Computed values

1. CH₃CH₂CH₂CH on Si-terminated Mo₃Si(110): rev-vdW-DF2 nearest surface Si distance from adsorbate C 1.90 Å, nearest surface Mo distance from adsorbate C 2.21 Å, d_max(C-C) within the adsorbate 1.54 Å
2. solid SiBr4, molecular crystal, space group Pa-3, 8 formula units per primitive cell: rev-vdW-DF2 (remark: this method missed its lab check on differences between like compounds; probably too high, as the crystal has no thermal expansion or disorder) molar entropy of sublimation at T = 298 K and p = 1 bar 159 J/(mol K)